Simulation summary

| crystal | symmetry | functional | remark | result |
|---|---|---|---|---|
| Ba2ZnIn | Fm-3m | SCAN+rVV10 | - | calculated band gap 0.0 eV |
| TiSn2 intermetallic | I4/mmm, #139 | BEEF-vdW | doubtful: it includes the strain energy of another functional's geometry | formation energy from the elements -0.1 eV atom⁻¹ |
| TaCuGe | P63/mmc | HSE06 | - | min. optical phonon freq. at Γ (imag. as negative) 76.77 1/cm |
| AlIn5SbAs5 | P1 | PBEsol | - | VRH shear modulus G 23.58 GPa; E_Hill 61.07 GPa; highest Γ-point phonon frequency of the simulation cell 311.6 1/cm; ΔH_mix relative to In6SbAs5 (Cm) and Al6SbAs5 (Cm) 4.829 meV atom⁻¹; Poisson's ratio (Voigt–Reuss–Hill average) 0.295; empirical-model Hv 3.561 GPa |